First-principles data

* freestanding HfO2 membrane with (100) faces and 6 cation layers, derived from the polar oIII polymorph (Pca2_1), polar axis c, 1×2 cell, bare, doped with 1 Ti for Hf per 51 Å² cell, dopants in the middle layers: one-shot HSE06 on r²SCAN+rVV10 orbitals and geometries (remark: not checked against measurements; the doped film is only metastable) dopant formation energy with rutile TiO2 as source and monoclinic HfO2 as sink 0.058 eV per Ti
* slab model of the monoclinic Hf0.5Zr0.5O2 (-111) surface (P21/c, free-standing, 6 cation layers), Hf and Zr in alternate planes, bare, doped with 1 Ti for Hf per 44 Å² cell, dopants in the middle layers: PBEsol on r²SCAN+rVV10 geometries (remark: not checked against measurements) dopant formation energy with rutile TiO2 as source and monoclinic HfO2 as sink 0.301 eV per Ti, size of the change in the vacuum-level discontinuity caused by doping 0.10 eV
* freestanding ZrO2 membrane with (100) faces and 6 cation layers, derived from the polar oIII polymorph (Pca2_1), polar axis c, 1×2 cell, bare, doped with 1 Ti for Zr per 51 Å² cell, dopants in the second cation layer: PBEsol on r²SCAN+rVV10 geometries (remark: not checked against measurements; the doped film is only metastable) dopant formation energy with rutile TiO2 as source and monoclinic ZrO2 as sink 0.050 eV per Ti, change in vacuum-level offset upon doping (face nearer the dopants minus far face) -0.02 eV